(100) Ge<sub>5</sub>C surface (Imm2, no. 44), thickness t = 5.7 Å by DFT (PBE) → avg. NN distance r<sub>NN</sub> 2.163 angstrom, height difference between the highest and lowest nuclei in the film 4.755 angstrom, minimum nearest-neighbour distance 1.914 angstrom
Ta<sub>2</sub>WNbMo<sub>2</sub>C<sub>3</sub>N<sub>3</sub> (Cm, no. 8) by r2SCAN meta-GGA → mean nearest-neighbour (NN) distance of niobium for a coordination number of 6 2.207 angstrom, mean nearest-neighbour (NN) distance of molybdenum for a coordination number of 6 2.181 angstrom